compound; case; method; remark; vacancy–Si distance (3 nearest Si atoms) [Å]; distance from the vacancy site to the 4th closest Si atom [Å]
4H-silicon carbide; carbon monovacancy (V_C), polytype: 4H, site: C (hexagonal), charge: +2 e; DFT (r2SCAN); "a lower structure may have been missed; this charge state may not be the stable one"; 2.00; 2.04